{"compound": "SiMe3(NHSiMe3) adsorbed on bare α-quartz SiO2(0001), closed by siloxane bridges", "system": "coverage 0.70 per nm², intact", "method": "HSE06-D3//r2SCAN+rVV10", "remark": "not checked against measurements", "adsorption energy E_ads (negative = exothermic) [eV]": -0.68}
{"compound": "wurtzite-structure AlN with 33.3% of its cation sites occupied by Sc", "system": "(0001) film at -2% biaxial strain, one quasi-random Al32Sc16N48 cell, single domain", "method": "DFT-PBEsol", "remark": "not checked against measurements", "e33 [C m⁻²]": 1.90, "e31 [C m⁻²]": -0.79, "e15 [C m⁻²]": -0.39, "e31,f [C m⁻²]": -1.86}